DFT results

formula, symmetry, functional, average volume of scandium atoms by Bader partitioning [Å³], average volume of hafnium atoms by Bader partitioning [Å³], average volume of zirconium atoms by Bader partitioning [Å³]
Sc4HfZr3, "C2/m, no. 12", r²SCAN, 15.4, 35.1, 30.8